According to PET-OMat-S+D3(BJ) (machine-learned potential), Br_Se in MoSeTe in No. 187 (1 in every 8 substituted) has a substitution energy of 0.61 eV.
At the PBE+D3 level, Se_S in CuBiSCl₂ in No. 63 (1 in every 6 substituted) (remark: doubtful: it includes the strain energy of another functional's geometry) shows a substitution energy of 0.51 eV.
At the DFT (PBE) level, Sb substituting for P (site 4 of 5) in In3Al2P5 in Cm (1 in 15) shows a substitution energy of 1.07 eV.
According to PBE+D3, P_Se in GeSSe in No. 156 (1 in every 9 substituted) (remark: doubtful: it includes the strain energy of another functional's geometry) has a substitution energy of 1.29 eV.